crystal & symmetry & system & theory & cleavage energy E$_{cl}$ [J/m²] \\
\hline
PbMn2Br6 & C2/m & sheet, 2 layers & rVV10 & 0.3 \\